Calculated properties

According to DD-PBE0 on HSE06 geometries, a Na dopant on an In site (NaIn) in indium(III) phosphide (charge state -1, total spin 1/2, approximate point group C3v) has a net spin on all the In atoms of 0.01 electrons, a net spin on all the Na atoms of 0.05 electrons and a net spin on all the P atoms of 0.94 electrons.